First-principles data

hexagonal Mo₂SSe₃ in P-6m2, -1% biaxial strain in the (0001) plane by DFT-PBEsol => m_e* 0.60 m_e
NbTaPdTe₆, isolated sheet by DFT-PBEsol => DOS near E_F (about ±0.2 eV) 0.247 states/eV per atom